First-principles data

rearranged bare monoclinic ZrO2(001) after replacement of 0.9 O/nm² with 2 Br each, 1.07 nm² cell | r²SCAN+rVV10 (remark: from a provisional projection) | Br-Zr ICOHP (avg.), added Br attached to 2 Zr -2.80 eV | ICOBI-derived mean bond order of Br–Zr bonds formed by added Br having 2 Zr in the first coordination shell 0.47